Computed values

Calculations on B1 neptunium monotelluride(110) surface (6.5 Å film) with PBEsol (remark: doubtful) yield a spin polarization ratio near the Fermi energy of 88.26 %.

With PBEsol, we obtain for Ti2TaRu6Al3 intermetallic in P-3m1, no. 164 a N(E) within ~0.4 eV of EF of 0.680 states/eV per atom.

With PBEsol, we obtain for KNaTl2Cl8 (potassium sodium thallium chloride) in I-4, no. 82 a shear modulus (VRH average) of 4.72 GPa, a modulus of elasticity (Hill average) of 12.84 GPa, a maximum zone-centre vibrational frequency of the computational cell of 273.1 1/cm, an energy of mixing ΔE_mix (reference states: KTlCl4 and NaTlCl4, both in space group I41/a) of 5.107 meV/atom, a νH of 0.360 and a longitudinal wave velocity of the polycrystalline aggregate of 2.410 km/s.

With MACE-MPA-0 (machine-learned potential), we obtain for SrLaPt2P2 in P-3m1 an incompressibility of 98 GPa.

With TPSS, we obtain for Mg2SSe(100) surface in Pmmn, no. 59 (3.8 Å film) an electron affinity χ of 3.2 eV.

Calculations on a neutral Mo-on-Si antisite defect (MoSi) (10-fold site) in Mo3Si4 (molybdenum silicide) in I4/mmm, no. 139 (35-atom cell, Mo-rich) with r²SCAN+SOC yield an E_f of 1.9 eV.

Calculations on Ti incorporated on the Ca sublattice (TiCa) in CaPd6Bi intermetallic in P4/mmm, no. 123 (1 in 4) with MS-B86bl (remark: doubtful: it includes the strain energy of another functional's geometry) yield a ΔE_sub of -1.1 eV.

Calculations on a neutral native Ti interstitial (Ti_i) in Zr2TiN (zirconium titanium nitride) in Immm, no. 71 (36-atom cell, from the pure elements) with r2SCAN yield an E_f of 4.0 eV.